Simulation summary

compound  case  method  remark  G(products) − G(reactants) at 25 °C [kJ/mol]
solution reaction HCl + Si(OH)₃(OSiF(OH)₂) → SiFCl(OH)₂ + Si(OH)₄ (solvent: water)  1 M undissociated species in pure water, implicit solvent only  PBE0-D3(BJ)/SMD//B3LYP-D4  checked against only a few measurements  14.2